{"compound": "monoclinic Ba₅CaTe₆", "space_group": "C2/m", "method": "r2SCAN+rVV10", "main component Vzz of the EFG tensor at Ca [×10²¹ V/m²]": -0.045, "ηQ(Ca)": 0.12, "modulus of the calcium nuclear quadrupole coupling e²Qq/h [MHz]": 0.044, "highest-frequency Ca NQR line [MHz]": 0.009}
{"compound": "CaSn5", "space_group": "Cmmm", "method": "r2SCAN", "main component Vzz of the EFG tensor at Ca [×10²¹ V/m²]": 1.47, "ηQ(Ca)": 0.78, "modulus of the calcium nuclear quadrupole coupling e²Qq/h [MHz]": 1.45, "highest-frequency Ca NQR line [MHz]": 0.291}
{"compound": "hexagonal LaCo₂Ga₉", "space_group": "P6/mmm", "method": "r2SCAN", "main component Vzz of the EFG tensor at La [×10²¹ V/m²]": -3.17, "ηQ(La)": 0.00, "modulus of the lanthanum nuclear quadrupole coupling e²Qq/h [MHz]": 15.8, "highest-frequency La NQR line [MHz]": 3.39, "main component Vzz of the EFG tensor at Co [×10²¹ V/m²]": -1.93, "ηQ(Co)": 0.00}
{"compound": "tetragonal BaAuGe₃", "space_group": "I4mm", "method": "r2SCAN", "main component Vzz of the EFG tensor at Ba [×10²¹ V/m²]": 2.23, "ηQ(Ba)": 0.00, "modulus of the barium nuclear quadrupole coupling e²Qq/h [MHz]": 12.7, "highest-frequency Ba NQR line [MHz]": 6.36}
{"compound": "monoclinic CsH₂Br₃", "space_group": "C2/c", "method": "r2SCAN+rVV10", "main component Vzz of the EFG tensor at Cs [×10²¹ V/m²]": 4.26, "ηQ(Cs)": 0.19, "modulus of the cesium nuclear quadrupole coupling e²Qq/h [MHz]": 0.354, "highest-frequency Cs NQR line [MHz]": 0.075, "main component Vzz of the EFG tensor at H [×10²¹ V/m²]": 0.88, "ηQ(H)": 0.04}
{"compound": "trigonal AgMnPuO₆", "space_group": "P3̄1c", "method": "r2SCAN+U", "main component Vzz of the EFG tensor at O [×10²¹ V/m²]": -7.03, "ηQ(O)": 0.38, "modulus of the oxygen nuclear quadrupole coupling e²Qq/h [MHz]": 4.35, "highest-frequency O NQR line [MHz]": 1.27}
{"compound": "Zr5CrSb2", "space_group": "I4/mcm", "method": "r2SCAN", "main component Vzz of the EFG tensor at Cr [×10²¹ V/m²]": -0.62, "ηQ(Cr)": 0.00, "modulus of the chromium nuclear quadrupole coupling e²Qq/h [MHz]": 2.24, "highest-frequency Cr NQR line [MHz]": 1.12, "main component Vzz of the EFG tensor at Sb [×10²¹ V/m²]": -12.7, "ηQ(Sb)": 0.97}
{"compound": "tetragonal CaLaMg₂Au₄", "space_group": "P4/mmm", "method": "r2SCAN", "main component Vzz of the EFG tensor at Ca [×10²¹ V/m²]": 0.40, "ηQ(Ca)": 0.00, "modulus of the calcium nuclear quadrupole coupling e²Qq/h [MHz]": 0.390, "highest-frequency Ca NQR line [MHz]": 0.084}
{"compound": "PaBrCl4", "space_group": "Pnnm", "method": "r2SCAN+rVV10", "main component Vzz of the EFG tensor at Pa [×10²¹ V/m²]": 51.4, "ηQ(Pa)": 0.03, "main component Vzz of the EFG tensor at Br [×10²¹ V/m²]": 21.6, "ηQ(Br)": 0.02, "modulus of the bromine nuclear quadrupole coupling e²Qq/h [MHz]": 161, "highest-frequency Br NQR line [MHz]": 80.4}
{"compound": "tetragonal ScZrPdZn", "space_group": "P4mm", "method": "r2SCAN", "main component Vzz of the EFG tensor at Sc [×10²¹ V/m²]": -0.64, "ηQ(Sc)": 0.00, "modulus of the scandium nuclear quadrupole coupling e²Qq/h [MHz]": 3.42, "highest-frequency Sc NQR line [MHz]": 0.734, "main component Vzz of the EFG tensor at Zr [×10²¹ V/m²]": 1.97, "ηQ(Zr)": 0.00}
{"compound": "monoclinic RbAcTe₂O₈", "space_group": "C2/m", "method": "r2SCAN", "main component Vzz of the EFG tensor at Rb [×10²¹ V/m²]": 4.94, "ηQ(Rb)": 0.30, "modulus of the rubidium nuclear quadrupole coupling e²Qq/h [MHz]": 16.0, "highest-frequency Rb NQR line [MHz]": 8.10, "main component Vzz of the EFG tensor at Ac [×10²¹ V/m²]": 23.6, "ηQ(Ac)": 0.35}
{"compound": "tetragonal Pd₅BiSe₂", "space_group": "I4/mmm", "method": "r2SCAN+rVV10", "main component Vzz of the EFG tensor at Bi [×10²¹ V/m²]": 8.17, "ηQ(Bi)": 0.00, "modulus of the bismuth nuclear quadrupole coupling e²Qq/h [MHz]": 83.3, "highest-frequency Bi NQR line [MHz]": 13.9, "main component Vzz of the EFG tensor at Se [×10²¹ V/m²]": 5.14, "ηQ(Se)": 0.00}